Computed values

Q: What does r2SCAN+rVV10 give for tetragonal hafnium niobium titanium oxide Hf2NbTiO8 in P-4m2 (remark: doubtful)?
A: The electronic density of states near the Fermi level (within about 0.4 eV) is 0.288 states/eV per atom and the spin polarization near EF is 36.05 %.

Q: What does PET-MAD-S 1.6 (machine-learned potential) give for orthorhombic ordered InP0.25As0.75 in Amm2?
A: The cell volume per atom is 27.7 Å³ per atom.

Task: estimate the LDA result for orthorhombic tantalum tungsten rhenium selenide TaW2ReSe8 in Pmm2.
Answer: electronic density of states near the Fermi level (within about 0.4 eV) 0.388 states/eV per atom

Task: estimate the PBEsol result for rhombohedral PbZnSiS4 in R3m (biaxially strained by -1.5% in the (0001) plane, cell otherwise fixed).
Answer: electronic density of states near the Fermi level (within about 0.2 eV) 0.233 states/eV per atom

Task: estimate the PBEsol result for monoclinic AgGaSeTe in Cc (remark: doubtful: the gap is so narrow that the bands may be inverted).
Answer: harmonic mean of the directional hole effective masses 0.073 mₑ

Task: estimate the PET-OMat-S (machine-learned potential) result for layered alpha-LiAlO2 (remark: without LO-TO splitting).
Answer: highest optical phonon frequency at Γ 698 cm^-1

Q: What does SevenNet-0+D3(BJ) (machine-learned potential) give for Sr2PbSnO6 in C2/m?
A: The lowest zone-center optical phonon frequency (negative if imaginary) is 56.62 cm^-1.

Task: estimate the PBEsol result for MoCoSi in Amm2 (+1% uniaxial strain along [001]).
Answer: electronic density of states near the Fermi level (within about 0.4 eV) 0.683 states/eV per atom, energy difference ΔE with respect to the unstrained lattice 1.351 meV per atom and uniaxial stress (tension positive) 3.677 GPa